First-principles data

Q: What does r²SCAN give for the C_Ge–H_i pair in Ge (at the measured lattice, charge -1, C3v symmetry, atom: the defect's C, with 1 H and 3 Ge as neighbours)?
A: The largest principal self-force constant with all other atoms frozen is 33.4 eV/Å², the on-site IFC (intermediate axis, other atoms fixed) is 14.9 eV/Å² and the on-site force constant along the softest direction (all other atoms fixed) is 14.9 eV/Å².